Simulation summary

## RuCoNi2Si8 in Fmmm, Al substituting for Ni, 1 in 4
r²SCAN results
density of electronic states g(E) within roughly 0.4 eV on either side of the Fermi level: 0.201 states/eV per atom